Simulation summary

With r2SCAN+rVV10, we obtain for Bi3CuLa5 (P63/mcm, no. 193) a mean on site force constant (La) of 69 N/m, a mean on site force constant (Cu) of 37 N/m and a mean on site force constant (Bi) of 75 N/m.
With r2SCAN+U+rVV10, we obtain for Cs2MoBrCl5 (I4mm) a mean on site force constant (Cs) of 29 N/m, a mean on site force constant (Mo) of 270 N/m, a mean on site force constant (Br) of 71 N/m and a mean on site force constant (Cl) of 76 N/m.
With r2SCAN meta-GGA, we obtain for KLa2O6Ta (C2/m, no. 12) a mean on site force constant (K) of 52 N/m, a mean on site force constant (La) of 198 N/m, a mean on site force constant (Ta) of 663 N/m and a mean on site force constant (O) of 181 N/m.
Calculations on RbSmTe2 (R-3m) with r2SCAN+rVV10 yield a mean on site force constant (Rb) of 31 N/m, a mean on site force constant (Sm) of 92 N/m and a mean on site force constant (Te) of 73 N/m.
Calculations on Au3Ho3Sb4 (I-43d, no. 220) with r2SCAN meta-GGA yield a mean on site force constant (Ho) of 80 N/m, a mean on site force constant (Au) of 114 N/m and a mean on site force constant (Sb) of 117 N/m.
With r2SCAN meta-GGA, we obtain for As2BaO6 (C2/c, no. 15) a mean on site force constant (Ba) of 91 N/m, a mean on site force constant (As) of 668 N/m and a mean on site force constant (O) of 268 N/m.
With r2SCAN meta-GGA, we obtain for SrTaO3 (Pnma) a mean on site force constant (Sr) of 65 N/m, a mean on site force constant (Ta) of 461 N/m and a mean on site force constant (O) of 193 N/m.
With r2SCAN+rVV10, we obtain for SSe2Zr (P21/m, no. 11) a mean on site force constant (Zr) of 202 N/m, a mean on site force constant (Se) of 126 N/m and a mean on site force constant (S) of 132 N/m.